Simulation summary

formula  system  theory  remark  result
Al vacancy near the interface of pseudomorphic Al0.5Ga0.5N on GaN(0001)  1.0 Å into Al0.5Ga0.5N from interface 2, the N-polarity (000-1) surface of GaN adjoining Al0.5Ga0.5N, 4 N first neighbours  HSE06 hybrid DFT  one site in one model; this method missed its lab check  isotropic N-14 hyperfine coupling constant of the atom with the largest spin density, charge state -1 17.1 MHz
single oxygen vacancy flanked by 2 N that substitute for 2 O, near the interface of amorphous Al2O3 on amorphous InGaZn4O7  0.1 Å into the a-Al2O3 from interface 1  HSE06 hybrid DFT  one site in one model; involves a charge at which two N have bonded as N2 or its anion; the defect moves or rebonds away from this site; this method missed its lab check  isotropic N-14 hyperfine coupling constant of the atom with the largest spin density, charge state +5 11.1 MHz
single oxygen vacancy flanked by 2 N that substitute for 2 O, near the interface of amorphous SiO2 on amorphous InGaZnO4  1.6 Å into the a-SiO2 from interface 1  HSE06 hybrid DFT  one site in one model; this method missed its lab check  isotropic N-14 hyperfine coupling constant of the atom with the largest spin density, charge state +3 36.0 MHz
a Ga vacancy near the interface of SiO2 on GaN(1-100)  1.5 Å into the GaN from interface 2, at a site bonded to 4 N  HSE06 hybrid DFT  one site in one model; this method missed its lab check  isotropic N-14 hyperfine coupling constant of the atom with the largest spin density, charge state -1 17.8 MHz
Ga vacancy near the Si3N4/Al0.25Ga0.75N interface, polar faces  IF 1, metal-face (0001) Al0.25Ga0.75N against Si3N4, depth 3.2 Å in Al0.25Ga0.75N, NN: 4 N  HSE06 hybrid DFT  one site in one model; this method missed its lab check  isotropic N-14 hyperfine coupling constant of the atom with the largest spin density, charge state 0 11.1 MHz
Ga-site vacancy close to the Al2SiO5/GaN(0001) interface  3.5 Å into the GaN from interface 1 (Ga-face (0001) GaN against Al2SiO5), site bonded to 4 N  HSE06 hybrid DFT  one site in one model; this method missed its lab check  isotropic N-14 hyperfine coupling constant of the atom with the largest spin density, charge state 0 11.7 MHz
N vacancy near the interface of Si3N4 on polar GaN surfaces  3.7 Å into amorphous Si3N4 from interface 2 (N face, (000-1), of GaN), site bonded to 3 Si  HSE06 hybrid DFT  one site in one model; the carrier is trapped on other atoms nearby; this method missed its lab check  isotropic N-14 hyperfine coupling constant of the atom with the largest spin density, charge state 0 27.5 MHz